RbNa₂Au₃BiSb (space group R3m, no. 160) | HSE12 | alloy formation enthalpy from the R3̄m parent compounds RbNa₂Au₃Bi₂ and RbNa₂Au₃Sb₂: 1.110 meV atom⁻¹